formula	case	method	remark	result
amorphous Si<sub>40</sub>O<sub>70</sub> cell representing SiOₓ at x = 1.75	reaction Si-Si + HBr → Si-Br + H-Si of one molecule with one Si-Si bond, at one 2.37 Å bond picked for a low transition state, with the attacked Si bonded to 3 O and 1 Si, and the leaving Si to 3 O and 1 Si at angles of 107°, 110° and 112° to the bond	r2SCAN+rVV10	barely checked against measurements; the glass is a bond-switching model; other bonds change too; probably about 0.2 eV too low, to judge by coupled cluster on molecules	transition-state energy relative to the gas-phase molecule and pristine glass 0.90 eV; barrier height from the molecule's lowest-energy configuration adjacent to the bond 1.08 eV
MgSiO<sub>3</sub> (amorphous)	reaction Mg-O + H2 → Mg-H + H-O of one molecule with one Mg-O bond, at one 2.03 Å bond picked as typical, with the attacked Mg bonded to 5 O, and the leaving O to 1 Si and 2 Mg at angles of 121° and 124° to the bond	PBE0-D3(BJ) on r2SCAN+rVV10 geometries	barely checked against measurements; a learned potential made the glass; other bonds change too; probably about 0.2 eV too low, to judge by coupled cluster on molecules; the search is unsure in glasses with a metal	transition-state energy relative to the gas-phase molecule and pristine glass 2.05 eV; barrier height from the molecule's lowest-energy configuration adjacent to the bond 1.78 eV
low-k organosilicate glass (SiCOH) with a 1:1 CH3:Si ratio (Si<sub>22</sub>C<sub>22</sub>O<sub>33</sub>H<sub>66</sub> supercell)	reaction Si-CH3 + CH3OH → Si-OCH3 + CH4 of one molecule with one Si-CH3 bond, at one 1.84 Å bond picked for a low transition state, with the attacked Si bonded to 3 O and 1 C, and the leaving C to 3 H and 1 Si at angles of 111°, 111° and 112° to the bond	rev-vdW-DF2 on r2SCAN+rVV10 geometries	barely checked against measurements; the glass is a bond-switching model; probably about 0.2 eV too low, to judge by coupled cluster on molecules	transition-state energy relative to the gas-phase molecule and pristine glass 1.45 eV; barrier height from the molecule's lowest-energy configuration adjacent to the bond 1.99 eV
(101)-oriented alpha-cristobalite SiO<sub>2</sub> with a silanol number of 4.9 OH/nm2 (all single silanols)	reaction Zn-O-H* + SiH(NMe2)3 → Zn-O-SiH(NMe2)2* + HNMe2 (next cycle's ligand exchange; following O-H* + ZnMe2 → O-ZnMe* + CH4 and then O-ZnMe* + H2O → O-Zn(OH)* + CH4; the grafted Zn is bonded to one O and one OH of the surface), 1.63 nm² cell	rev-vdW-DF2//r2SCAN+rVV10	r2SCAN+rVV10 missed its lab check on barriers; a higher saddle may lie on the way; the barrier may be largely the molecule's release from another site; the reference surface relaxed to a lower form	ΔE<sub>TS</sub> (vs. separated reactants) -0.59 eV
GeS<sub>2</sub> (amorphous)	reaction S-S + HCl → S-Cl + H-S of one molecule with one S-S bond, lowest found in a search over such bonds	r2SCAN+rVV10	barely checked against measurements; a learned potential made the glass; probably about 0.2 eV too low, to judge by coupled cluster on molecules; the molecule may have easier ways to react; a higher saddle may lie on the way	transition-state energy relative to the gas-phase molecule and pristine glass 1.07 eV
amorphous Si2N2O	reaction Si-N + CH3OH → Si-OCH3 + H-N of one molecule with one Si-N bond, at one 1.69 Å bond picked as typical, with the attacked Si bonded to 1 O and 3 N, and the leaving N to 3 Si at angles of 90° and 156° to the bond	r2SCAN+rVV10	barely checked against measurements; a learned potential made the glass; probably about 0.2 eV too low, to judge by coupled cluster on molecules; the attacked bond doesn't fully break	transition-state energy relative to the gas-phase molecule and pristine glass 3.19 eV
La<sub>2</sub>Si<sub>2</sub>O<sub>7</sub> (amorphous)	reaction Si-O + CH3OH → Si-OCH3 + H-O of one molecule with one Si-O bond, at one 1.66 Å bond picked as typical, with the attacked Si bonded to 4 O, and the leaving O to 2 Si at an angle of 118° to the bond	PBE0-D3(BJ) on r2SCAN+rVV10 geometries	barely checked against measurements; a learned potential made the glass; other bonds change too; probably about 0.2 eV too low, to judge by coupled cluster on molecules; the search is unsure in glasses with a metal	transition-state energy relative to the gas-phase molecule and pristine glass 2.46 eV
silicon-rich hydrogenated amorphous silicon nitride (SiN:H) with 13% H (modelled as Si52N56H16)	reaction Si-Si + H2 → Si-H + H-Si of one molecule with one Si-Si bond, at one 2.6 Å bond picked for a low transition state, with the attacked Si bonded to 2 N and 2 Si, and the leaving Si to 1 N and 3 Si at angles of 109°, 112° and 126° to the bond	r2SCAN+rVV10	barely checked against measurements; the glass is a bond-switching model; other bonds change too; probably about 0.2 eV too low, to judge by coupled cluster on molecules	transition-state energy relative to the gas-phase molecule and pristine glass 1.35 eV; barrier height from the molecule's lowest-energy configuration adjacent to the bond 1.46 eV